Mn2Rh3As (space group P-3m1) by DFT-r2SCAN → density 9.72 g/cm³, cohesive energy 4.73 eV/atom, states at Fermi level 0.31 per eV per atom
orthorhombic NiMnO$_{3}$ (space group P2$_{1}$2$_{1}$2$_{1}$) by r2SCAN+rVV10 → formation energy -1.6 eV per atom